Crystal	Symmetry	System	Functional	Result
ordered Cs0.2K0.8Br	Immm, No. 71	temperature: 300	PET-OMAD, anharmonic (SCPH) (on a structure that the potential relaxed and DFT didn't)	lowest static mode wavenumber in the superlattice at 300 K from SCPH using a machine-learned force field 8 1/cm; SCPH static frequency of the lowest cell-doubling phonon at 300 K with an MLIP 15 1/cm; static frequency of the lowest-lying zone-centre optic mode, provided it is polar, at 300 K by SCPH with a machine-learning interatomic potential 29 1/cm; anharmonicity measure σ^A at 300 K (SCPH, MLIP) 0.44; SCPH phonon free energy at 300 K using a machine learning interatomic potential -82.1 meV atom⁻¹; temperature above which the structure is dynamically stable by SCPH with a machine-learning interatomic potential 0.0 K
BaCu2Te2	Pnma	temperature: 300	PET-MAD, anharmonic (SCPH), on a structure that the potential relaxed and DFT didn't	lowest static mode wavenumber in the superlattice at 300 K from SCPH using a machine-learned force field 23 1/cm; SCPH static frequency of the lowest cell-doubling phonon at 300 K with an MLIP 23 1/cm; anharmonicity measure σ^A at 300 K (SCPH, MLIP) 0.35; SCPH phonon free energy at 300 K using a machine learning interatomic potential -62.0 meV atom⁻¹; temperature above which the structure is dynamically stable by SCPH with a machine-learning interatomic potential 0.0 K